crystal & symmetry & case & method & remark & result \\
\hline
triclinic Ba$_2$MnCrP$_4$O$_{14}$ & P1, no. 1 & - & HSE06 hybrid DFT & - & calculated E$_g$ 4.23 eV \\
tetragonal IrIn$_6$ & P4/mmm, no. 123 & Ni on the Ir site (NiIr), 1 out of 4 & r2SCAN+rVV10 & - & energy of substitution 0.32 eV \\
rhombohedral ordered InTe$_{0.5}$Se$_{0.5}$ & R$\bar{3}$m, no. 166 & P on the Se site (PSe), 1 out of 7 & optB88-vdW & doubtful: it includes the strain energy of another functional's geometry & energy of substitution 0.84 eV \\
trigonal PbPoMnO$_6$ & P312, no. 149 & neutral Pb self-interstitial (Pb$_{i}$), calculated in a cell of 27 atoms & mBJ & - & total spin moment m$_s$ of the cell 7 Bohr magnetons; maximum atom-resolved spin moment 2.503 Bohr magnetons \\
CuAl2-type FeGe$_2$ & - & Rh on the Ge site (RhGe), 1 out of 16 & HSE12s & - & near-Fermi-level density of states (DOS, window half-width ≈ 0.4 eV) 0.296 states/eV per atom; spin polarisation near the Fermi level -2.32 %; total spin moment m$_s$ of the cell 20.09 Bohr magnetons; maximum atom-resolved spin moment 2.976 Bohr magnetons \\
rhombohedral Mo$_6$Ni$_7$ & R$\bar{3}$m, no. 166 & (10$\bar{1}$1) slab, 12.1-Å-thick slab & r2SCAN+rVV10 & - & near-Fermi-level density of states (DOS, window half-width ≈ 0.2 eV) 1.206 states/eV per atom \\
rhombohedral ordered Cs$_{0.25}$Rb$_{0.75}$ScS$_2$ & R3m, no. 160 & - & HSE06 hybrid DFT & - & mass per unit volume 3.454 g cm⁻³; mean nearest-neighbour (NN) spacing 2.779 Å; lattice parameter a 7.693 Å; c 23.23 Å; avg. distance from Cs to its 13 NNs 3.622 Å; avg. distance from Rb to its 13 NNs 3.611 Å \\
Pt2NiZn & I4/mmm & - & r2SCAN meta-GGA & - & lattice parameter a 3.927 Å; c 7.089 Å; mass per unit volume 15.62 g cm⁻³; mean nearest-neighbour (NN) spacing 2.645 Å; min. internuclear distance 2.645 Å \\